We ran DFT-r2SCAN on an O atom (bonded to 3 In and 1 Ga; 2.80 Å from the defect) at an O vacancy (charge +2; the missing O was bonded to 1 In, 1 Ga and 1 Zn; nearest metals Zn at 2.1 Å, In at 2.5 Å, Ga at 3.0 Å, Ga at 3.1 Å and Ga at 3.5 Å) in amorphous InGaZnO4 (cooled at 270 K/ps) (remark: not checked against measurements; a learned potential made the glass; without the cell's charged background, about 0.2 eV higher per unit of positive charge; with the core hole its sign may differ) and found that its initial-state O 1s binding-energy shift (relative to its element's mean in the defect-free film) is 0.62 eV and its initial-state O 1s binding-energy shift (relative to the same atom without the defect) is 0.41 eV.